r²SCAN predicts that substitutional B on Si site 2 of plane 5, with 4 Si nearest neighbors, in sample 10 of an amorphous Ti₀.₅₀Si₀.₅₀ contact to Si has a dopant-induced volume change ΔV of -10.9 Å3, a residual energy E_res after removing the dopant of 0.00085 eV and an abs(ΔV) remaining after removal of the dopant of 0.047 Å3.